Ge3NO4F3 (R3, no. 146) | r²SCAN+rVV10 | formation energy -1.27 eV per atom